DFT results

1. Heusler Co₂FeSi: GGA-PBE (remark: doubtful) DOS within ~0.4 eV of E_F 0.731 states/eV per atom, spin polarisation near the Fermi level -46.19 %
2. InGa₂P₂As (space group Imm2), (100) facet, film thickness 4.0 Å: HSE06@PBE calculated smallest direct gap 2.524 eV
3. Ru₂CoNiAl₄ (space group R3̄m), Vac_Ni⁰ center, 32-atom supercell: GGA-PBEsol DOS within ~0.4 eV of E_F 0.330 states/eV per atom
4. Ge₂Sn (space group P3m1): revTPSS (remark: doubtful) DOS within ~0.4 eV of E_F 0.093 states/eV per atom
5. Ta₃Nb (space group Cmmm), (010) facet, film thickness 7.1 Å: GGA-PBE electron work function 4.74 eV
6. Ga₃NPAs (space group P3m1), S_As center, 1 of 4 replaced: vdW-DF-cx (remark: doubtful: it includes the strain energy of another functional's geometry) substitution energy -1.06 eV
7. tetragonal LaC₂ (space group I4/mmm), (110) facet, film thickness 11.2 Å: GGA-PBE electron work function 2.41 eV
8. Y₂Al₅In (space group I4/mmm): GGA-PBE density ρ 4.375 g/cm³, mean nearest-neighbour distance 3.055 Å, lattice parameter a 6.147 Å, unit cell dimension c 8.590 Å, average bond length from Al to its 12 closest atoms 3.061 Å, average bond length from In to its 12 closest atoms 3.061 Å